First-principles data

DFT (LDA) predicts that tetragonal zirconium silicon selenide [P4/nmm] (remark: doubtful) has an elastic constant C44 of 90.06 GPa, a Poisson's ratio (Hill average) of 0.218, a longitudinal speed of sound in a polycrystal of 6.318 km/s, a transverse speed of sound in a polycrystal of 3.794 km/s and an elastic Debye temperature of 480.7 K.
DFT-PBE gives fcc metallic silver an elastic constant C44 of 41.18 GPa. As measured, it has a C44 of 46.1 GPa (single crystal).
vdW-DF-cx gives L12 ScGa3 [Pm-3m] an elastic constant C44 of 41.38 GPa, a Poisson's ratio (Hill average) of 0.278, a longitudinal speed of sound in a polycrystal of 4.725 km/s, a transverse speed of sound in a polycrystal of 2.620 km/s and an elastic Debye temperature of 337.6 K.
rev-vdW-DF2 gives rhombohedral indium(II) selenide an elastic constant C44 of 9.62 GPa and a Poisson's ratio (Hill average) of 0.270.
PET-OMat-S (machine-learned potential) gives tetragonal LuVHg [I4mm] (remark: not the ground state) an elastic constant C44 of 35.08 GPa, a Poisson's ratio (Hill average) of 0.352, a longitudinal speed of sound in a polycrystal of 3.088 km/s, a transverse speed of sound in a polycrystal of 1.477 km/s and an elastic Debye temperature of 178.0 K.
DFT-PBE gives B2 AgMg an elastic constant C44 of 48.91 GPa, a Poisson's ratio (Hill average) of 0.305, a longitudinal speed of sound in a polycrystal of 4.158 km/s, a transverse speed of sound in a polycrystal of 2.201 km/s and an elastic Debye temperature of 276.9 K. Experimentally, AgMg (Pm-3m) has a C44 of 51.7 GPa (beta', single crystal, 77 K).
DFT-PBE predicts that face-centered cubic palladium has an elastic constant C44 of 63.81 GPa. In the lab, Pd (Fm-3m) shows a C44 of 70.8 GPa (fcc, single crystal).
MACE-MPA-0 (machine-learned potential) gives tetragonal barium iron tantalate [P4/mmm] (remark: not the ground state) an elastic constant C44 of 84.40 GPa, a Poisson's ratio (Hill average) of 0.260, a longitudinal speed of sound in a polycrystal of 5.869 km/s, a transverse speed of sound in a polycrystal of 3.344 km/s and an elastic Debye temperature of 459.7 K.